formula	system	method	remark	result
amorphous indium zinc oxide with an atomic In:Zn ratio of 1:1	hydroxyl's O at interstitial H (charge +1)	r2SCAN with half a core hole	such values missed their lab check; a learned potential made the glass; some sites aren't minima in HSE06; most sites include a lasting rearrangement of the glass	⟨ΔE_centroid⟩ (O K-edge XAS, same atom with defect minus without, mean over 15 sites) 1.49 eV; ΔE_centroid (O K-edge XAS, same atom with defect minus without, min over 15 sites) 1.10 eV; defect-induced shift of the O K-edge XAS centroid for the same atom (highest of 15 sites) 2.10 eV; 1σ width of the distribution of O K-edge absorption centroid shifts over 15 sites 0.27 eV; mean O K-edge XAS centroid shift for the 5 sites bonded to 2 In and 1 Zn, relative to the same atom in the defect-free structure 1.51 eV; shift of the centroid of the O K-edge absorption (relative to the same atom without the defect, mean over the 4 sites where it's bonded to 3 In) 1.57 eV
amorphous mixed oxide of indium, gallium and zinc in the atomic proportions 2:1:1	O atom (of those within 4 Å) whose 1s level changes most at an O vacancy (charge 0)	r2SCAN with a full core hole	such values missed their lab check; a learned potential made the glass; some sites may ionize in a larger cell; some sites include a lasting rearrangement of the glass	⟨ΔE_centroid⟩ (O K-edge XAS, same atom with defect minus without, mean over 16 sites) -0.02 eV; ΔE_centroid (O K-edge XAS, same atom with defect minus without, min over 16 sites) -0.53 eV; defect-induced shift of the O K-edge XAS centroid for the same atom (highest of 16 sites) 0.42 eV; 1σ width of the distribution of O K-edge absorption centroid shifts over 16 sites 0.23 eV; mean O K-edge XAS centroid shift for the 3 sites bonded to 2 In and 1 Ga, relative to the same atom in the defect-free structure 0.20 eV; mean O K-edge XAS centroid shift for the 4 sites bonded to 2 In and 1 Zn, relative to the same atom in the defect-free structure -0.05 eV